Rb2NaAmCl6 (space group #12) by r²SCAN+rVV10 shifted to the HSE06 gap → long-wavelength limit of the optical refractive index n_∞ 1.61, high-frequency dielectric constant ε_∞ 2.60, refractive index at 589 nm 1.63, static electronic birefringence 0.016, birefringence (λ = 589 nm) 0.017, Abbe no. 47